NaGe2H2(OH) (R-3m, no. 166) / r2SCAN+rVV10 / formation energy from the elements: -0.54 eV/atom
K2AgInP2 (Ibam, no. 72) / r2SCAN+rVV10 / formation energy from the elements: -0.42 eV/atom
TlTa2Se4 (Imm2) / DFT (r2SCAN) / formation energy from the elements: -0.89 eV/atom
CuTe2Br (P2_1/c, no. 14) / r2SCAN+rVV10 / formation energy from the elements: -0.24 eV/atom
Pb2DyTaO6 (C2, no. 5) / DFT-PBEsol / formation energy from the elements: -2.43 eV/atom
LiMoF6 (P-1) / r2SCAN+U / formation energy from the elements: -2.82 eV/atom
Tl3TmU3O12 (R-3m, no. 166) / DFT (r2SCAN) / formation energy from the elements: -2.82 eV/atom
KLaNb4O12 (Pccm, no. 49) / DFT (r2SCAN) / formation energy from the elements: -3.03 eV/atom